Simulation summary

DFT (PBEsol) gives a (10-10) thin film of AlAs (approx. thickness 14 Å, Sb instead of the outermost As) a mean distance to the nearest neighbour of 2.471 Å, a height between the outermost atoms of 12.73 Å and a distance from a replaced site to the nearest atom of the rest of the film of 2.564 Å.

DFT (PBEsol) gives a Zn_Al center (site 1 of 3) in ordered Ga0.5Al0.5N in Cm (1 out of 9) a substitution energy of 4.41 eV.

DFT (PBEsol) predicts that an As_P center (next to 2 Mo and 4 Ta) in ordered TaW0.5Mo0.5P2 in Cm (x_As = 8.33%) has a density of states within about 0.4 eV of the Fermi level of 0.405 states/eV per atom.

r2SCAN meta-GGA predicts that the (0 1 0) surface plane of Ga3Sb2P in Imm2 (18.7 Å thick film) has a surface energy of 0.56 J/m2.